Within ωB97M-V, the gas-phase reaction SbBr3 + NH3 → SbBr2(NH2) + HBr is found to have a transition-state imaginary wavenumber (magnitude) of 239 cm^-1, an interatomic distance between nitrogen and hydrogen in the transition state, for the bond that breaks of 1.548 Å, an interatomic distance between antimony and bromine in the transition state, for the bond that breaks of 3.543 Å, a TS Br-H bond distance (bond being made) of 1.540 Å and a TS Sb-N bond distance (bond being made) of 2.064 Å. the gas-phase reaction Mg(tBu)2 → MgH(tBu) + Me2C=CH2 was studied in PBE0-D3(BJ), where its transition-state imaginary wavenumber (magnitude) equals 874 cm^-1, its interatomic distance between carbon and hydrogen in the transition state, for the bond that breaks equals 1.592 Å, its interatomic distance between magnesium and carbon in the transition state, for the bond that breaks equals 2.221 Å and its TS Mg-H bond distance (bond being made) equals 1.807 Å. the gas-phase reaction GeH3(nPr) → GeH2 + C3H8 was studied in PBE0-D3(BJ), where its transition-state imaginary wavenumber (magnitude) equals 1155 cm^-1, its interatomic distance between germanium and hydrogen in the transition state, for the bond that breaks equals 1.532 Å, its interatomic distance between germanium and carbon in the transition state, for the bond that breaks equals 2.330 Å and its TS C-H bond distance (bond being made) equals 1.669 Å. Within PBE0-D3(BJ), the gas-phase reaction GaEt3 + H2O → GaEt2(OH) + C2H6 is found to have a transition-state imaginary wavenumber (magnitude) of 1330 cm^-1, an interatomic distance between oxygen and hydrogen in the transition state, for the bond that breaks of 1.222 Å, an interatomic distance between gallium and carbon in the transition state, for the bond that breaks of 2.226 Å, a TS C-H bond distance (bond being made) of 1.439 Å and a TS Ga-O bond distance (bond being made) of 2.024 Å. Within PBE0-D3(BJ), the gas-phase reaction Sn(NMe2)4 + HF → SnF(NMe2)3 + HNMe2 is found to have a transition-state imaginary wavenumber (magnitude) of 232 cm^-1, an interatomic distance between fluorine and hydrogen in the transition state, for the bond that breaks of 1.148 Å, an interatomic distance between tin and nitrogen in the transition state, for the bond that breaks of 2.133 Å, a TS N-H bond distance (bond being made) of 1.255 Å and a TS Sn-F bond distance (bond being made) of 2.723 Å. Within PBE0-D3(BJ), the gas-phase reaction Mo(NtBu)2(NMe2)2 + H2O → Mo(NtBu)2(NMe2)(OH) + HNMe2 is found to have a transition-state imaginary wavenumber (magnitude) of 683 cm^-1, an interatomic distance between oxygen and hydrogen in the transition state, for the bond that breaks of 1.137 Å, an interatomic distance between molybdenum and nitrogen in the transition state, for the bond that breaks of 2.169 Å, a TS N-H bond distance (bond being made) of 1.354 Å and a TS Mo-O bond distance (bond being made) of 2.333 Å. Within PBE0-D3(BJ), the gas-phase reaction TiBr4 + H2S → TiBr3(SH) + HBr is found to have a transition-state imaginary wavenumber (magnitude) of 221 cm^-1, an interatomic distance between sulfur and hydrogen in the transition state, for the bond that breaks of 1.760 Å, an interatomic distance between titanium and bromine in the transition state, for the bond that breaks of 2.931 Å, a TS Br-H bond distance (bond being made) of 1.589 Å and a TS Ti-S bond distance (bond being made) of 2.417 Å. Within PBE0-D3(BJ), the gas-phase reaction SnH3(vinyl) → SnH4 + C2H2 is found to have a transition-state imaginary wavenumber (magnitude) of 615 cm^-1, an interatomic distance between carbon and hydrogen in the transition state, for the bond that breaks of 1.287 Å, an interatomic distance between tin and carbon in the transition state, for the bond that breaks of 3.113 Å and a TS Sn-H bond distance (bond being made) of 1.899 Å.